DFT results

amorphous InGaZnO_x (In/Ga/Zn molar ratio 1/1/2), In atom (with a share of the trapped electrons; neighbours O at 2.15, 2.16 and 2.24 Å; nearest metal In at 2.87 Å; 3.95 Å from the defect) at interstitial H (charge -1; as a hydroxyl; nearest metals Zn at 2.5 Å, Zn at 2.6 Å, Ga at 2.9 Å, In at 3.4 Å and Ga at 3.5 Å)
functional: DFT-r2SCAN
remark: such values missed their lab check, which had only other elements; a learned potential made the glass; metals trap two of the electrons, and in HSE06 such forms are almost never as stable as charge +1; the sign means little, as η is near 1
quadrupole coupling C_Q of ¹¹⁵In: -280 MHz
field-gradient asymmetry η: 0.94

gaseous Ru(tfac)3, tfac: trifluoroacetylacetonato
functional: PBE0-D3(BJ)
dipole moment: 3.70 D
HOMO energy: -6.48 eV
calculated HOMO-LUMO gap: 3.18 eV
zero-point energy: 715.9 kJ/mol
standard entropy at 298 K: 827 J/(mol K)
harmonic wavenumber of the strongest infrared band: 1335 cm-1

the reaction cyclo[C(CH2CH3)(SiCl)CHCHCHCH]* → (EtCp)* + SiCl* on Si-terminated IrSi(011) (axes b < a < c)
functional: rev-vdW-DF2
remark: not checked against measurements
reaction energy (each species adsorbed separately): 0.16 eV

wurtzite GaN co-doped with Li (12.5% of cation sites) and Hf (25% of cation sites), stress-free, one quasi-random Ga30Hf12Li6N48 cell
functional: DFT (LDA)
remark: not checked against measurements
longitudinal sound speed along c at open circuit: 5.52 km/s

amorphous In₂O₃ with one O atom replaced by N, at an O site originally bonded to In at 2.15 Å, In at 2.17 Å, In at 2.20 Å, In at 2.33 Å, Fermi level at the conduction band minimum, against ½N2 and ½O2
functional: DD-PBE0
remark: a learned potential made the glass; not checked against measurements, and a related check on crystals missed; a single hole may be bound too weakly; one site in one model
formation energy (charge 0): 4.61 eV

gaseous Nb(vinyl)Cl3, name: trichloro(vinyl)niobium
functional: ωB97M-V//ωB97X-D3(BJ)
remark: not checked against measurements
adiabatic electron affinity: 2.31 eV

Be-substituted rocksalt MgO (4 Be_Mg per 16-f.u. cell), one quasi-random cell, (001) film at -1% biaxial strain, space group P1, pseudocubic axes a ≤ b
functional: r2SCAN+rVV10
remark: not checked against measurements; includes local shifts around the defects
mean polar displacement of Mg along a: 0.040 Å
mean polar displacement of Mg along b: 0.045 Å
mean polar displacement of Mg along c: 0.079 Å
ionic polarization from formal charges: 51.1 μC/cm²

gas-phase dissociative electron attachment e⁻ + Pt(acac) → Pt⁻ + acac, acac: acetylacetonato
functional: ωB97M-V//ωB97X-D3(BJ)
remark: not checked against measurements
thermochemical threshold energy at 0 K: 1.06 eV